DFT results

| Compound | Symmetry | Theory | Remark | Result |
|---|---|---|---|---|
| orthorhombic zinc monoarsenide | - | r2SCAN with spin–orbit coupling | The undoped crystal's own electrons and holes change the coefficient by 10 μV/K or more up to 10¹⁸ per cm³ at 600 K and up to 10¹⁹ at 900 K, and the second set's often at heavier doping and lower temperature too. Those values hang on the gap, and on giving electrons and holes the same relaxation time. r2SCAN usually makes a gap too narrow. HSE06 gives these bands a gap of 0.90 eV | Seebeck tensor component Scc at room temperature without doping 28 μV K⁻¹; Seebeck tensor component Scc at 600 K without doping 31 μV K⁻¹; Seebeck tensor component Scc at 900 K without doping 23 μV K⁻¹ |
| MgZrPt₂Sb₂ (magnesium zirconium platinum antimonide) | I4̄2d | r2SCAN with spin–orbit coupling | The undoped crystal's own electrons and holes change the coefficient by 10 μV/K or more up to 10¹⁹ per cm³ at 600 K and up to 10¹⁹ at 900 K, and the second set's often at heavier doping and lower temperature too. Those values hang on the gap, and on giving electrons and holes the same relaxation time. HSE06 gives these bands a gap of 0.46 eV | intrinsic a-axis thermopower at room temperature -172 μV K⁻¹; intrinsic a-axis thermopower at 600 K -16 μV K⁻¹; intrinsic a-axis thermopower at 900 K 43 μV K⁻¹; Seebeck tensor component Scc at room temperature without doping -36 μV K⁻¹; Seebeck tensor component Scc at 600 K without doping -17 μV K⁻¹; Seebeck tensor component Scc at 900 K without doping 52 μV K⁻¹ |
| BaCuScSe₂Te | Cmcm | r2SCAN with spin–orbit coupling | The undoped crystal's own electrons and holes change the coefficient by 10 μV/K or more up to 10¹⁸ per cm³ at 600 K and up to 10¹⁹ at 900 K, and the second set's often at heavier doping and lower temperature too. Those values hang on the gap, and on giving electrons and holes the same relaxation time. r2SCAN usually makes a gap too narrow. HSE06 gives these bands a gap of 0.93 eV | intrinsic a-axis thermopower at room temperature 236 μV K⁻¹; intrinsic a-axis thermopower at 600 K 86 μV K⁻¹; intrinsic a-axis thermopower at 900 K 29 μV K⁻¹; intrinsic b-axis thermopower at room temperature -222 μV K⁻¹; intrinsic b-axis thermopower at 600 K -244 μV K⁻¹; intrinsic b-axis thermopower at 900 K -221 μV K⁻¹ |
| ordered In₀.₂₅Ga₀.₇₅N | P3m1 | r2SCAN with spin–orbit coupling | The undoped crystal's own electrons and holes change the coefficient by 10 μV/K or more up to 10¹⁸ per cm³ at 900 K, and the second set's often at heavier doping and lower temperature too. Those values hang on the gap, and on giving electrons and holes the same relaxation time. r2SCAN usually makes a gap too narrow. HSE06 gives these bands a gap of 1.85 eV | undoped Seebeck coefficient at 600 K -716 μV K⁻¹; undoped Seebeck coefficient at 900 K -471 μV K⁻¹ |